{"formula": "Pd5Mg", "sg": "P-62m", "xc": "WC", "remark": "doubtful", "N(E) within ~0.2 eV of EF [states/eV per atom]": 1.263}
{"formula": "NaBaZr2O6", "sg": "#123", "xc": "HSE06", "theoretical bandgap [eV]": 0.00}
{"formula": "MnCoTe", "sg": "F-43m", "case": "-3% uniaxial strain along [111]", "xc": "PBEsol", "magnetic moment per atom [μ_B/atom]": 1.33}
{"formula": "ordered In0.5Ga0.5P0.5As0.5", "sg": "#160", "case": "-1.5% biaxial strain in the (0001) plane", "xc": "PBEsol", "remark": "without LO-TO splitting", "maximum zone-center phonon frequency (no LO-TO splitting) [cm⁻¹]": 357}